Computed values

Hf₂Ti₂NbN₅ [R3m] by PET-OMat-S (machine-learned potential) → cell volume per atom 11 Å3/atom
In3PAsN [Pm] by GGA-PBE → cell volume per atom 23 Å3/atom